Computed values

| Compound | Space group | Case | Method | Remark | PL band width W(0 K) for electron capture by the +4 state [eV] |
|---|---|---|---|---|---|
| monoclinic HfO2 | P21/c | interstitial Ti, net spin 0 μB at charge +4 and 1 μB at charge +3 | r²SCAN | such values missed their lab check | 0.47 |